crystal & space group & functional & energy of formation [eV per atom] \\
\hline
cubic Ca$_{12}$PtZn$_6$ & #204 & r²SCAN & -0.19 \\
Ta3Nb8Pt2 & P-1 & r²SCAN & -0.23 \\
monoclinic Si(PO$_4$)(OH) & #15 & r²SCAN & -2.33 \\
monoclinic K$_3$Cu$_2$InF$_9$ & #12 & r2SCAN+U & -2.54 \\
triclinic C$_8$H$_8$N$_2$S & #2 & r2SCAN+rVV10 & 0.01 \\
monoclinic Hg$_3$SbBr$_3$ & #6 & r2SCAN+rVV10 & -0.35 \\
monoclinic Sr$_5$SiO$_4$Br$_6$ & #15 & r²SCAN & -2.81 \\
monoclinic Ca$_2$Ir$_2$Zn$_3$Ga & #8 & r²SCAN & -0.47 \\
rhombohedral Ca$_3$LaPt$_8$ & #160 & r²SCAN & -1.06 \\
rhombohedral KTlAl$_2$I$_8$ & #148 & r2SCAN+rVV10 & -0.92 \\
tetragonal LaCu$_4$Au$_8$ & #139 & r²SCAN & -0.30 \\
FrPtP & P21/c & r2SCAN+rVV10 & -0.67 \\
PrTi2Al20 & Fd-3m & r²SCAN & -0.24 \\
trigonal MnMg2SrH8 & P-3m1 & r²SCAN & -0.36 \\
trigonal nickel tantalate (NiTa$_2$O$_6$) & #150 & r2SCAN+U & -2.79 \\
orthorhombic ScMnGe & #62 & r²SCAN & -0.69 \\
tetragonal Rb$_2$AuPuO$_6$ & #139 & r2SCAN+U & -1.77 \\
triclinic Ni$_2$Rh$_5$Ir$_2$ & #2 & r²SCAN & 0.02 \\
Ni3PtO6 & P21/c & r2SCAN+U & -0.86 \\
FeNi & I41/amd & r²SCAN & -0.06 \\
orthorhombic KTl$_2$SrBr$_5$ & #36 & r2SCAN+rVV10 & -1.61 \\
BaPtZn2Sn & I4mm & r²SCAN & -0.56 \\
monoclinic KLiThTe$_3$ & #11 & r2SCAN+rVV10 & -1.37 \\
monoclinic TlHgAlCl$_4$ & #12 & r2SCAN+rVV10 & -1.37 \\
pyrite-type MgSe$_2$ & - & r²SCAN & -0.99 \\
monoclinic CaAg$_2$GeBr$_6$ & #15 & r2SCAN+rVV10 & -1.00 \\
MnNi3Al4 & P4/mmm & r²SCAN & -0.58 \\
monoclinic CsAgCdCl$_4$ & #11 & r2SCAN+rVV10 & -1.44 \\
Ba2Cu3O4Br2 & I4/mmm & r²SCAN & -1.67 \\
cubic BaSrHfNbO$_6$ & #216 & r²SCAN & -3.33 \\
trigonal TlSmSnBr$_6$ & #149 & r2SCAN+rVV10 & -1.41 \\
Mg5Pt4Zn4 & I4/m & r²SCAN & -0.63 \\